DFT results

r2SCAN predicts that Cd1 Ga1 Ir1 Rh1 [No. 216] (remark: without LO-TO splitting) has a highest zone-center phonon frequency of 210 cm-1.

PBEsol predicts that Mg3ZnO4 [Cmmm] (-2% biaxial strain in the (001) plane) (remark: without LO-TO splitting) has a highest zone-center phonon frequency of 579 cm-1.

HSE06 gives Ga2TeSe [P4mm] (remark: without LO-TO splitting) a highest zone-center phonon frequency of 193 cm-1.

r2SCAN predicts that NiZn8 [I4/mmm] (on the lattice of NiAg8) (remark: without LO-TO splitting) has a highest zone-center phonon frequency of 132 cm-1.

r2SCAN gives ordered InAs$_{0.4}$Sb$_{0.6}$ [No. 44] (-1.5% biaxial strain in the (001) plane) (remark: without LO-TO splitting) a highest zone-center phonon frequency of 214 cm-1.

r2SCAN predicts that kesterite Ag$_2$ZnSnTe$_4$ (remark: without LO-TO splitting) has a highest zone-center phonon frequency of 179 cm-1.

r2SCAN predicts that ThSi2-type YSi2 [I41/amd] (+3% biaxial strain in the (110) plane) (remark: without LO-TO splitting) has a highest zone-center phonon frequency of 396 cm-1.

PBEsol predicts that Mg2TaN3 [C2/c] (remark: without LO-TO splitting) has a highest zone-center phonon frequency of 796 cm-1.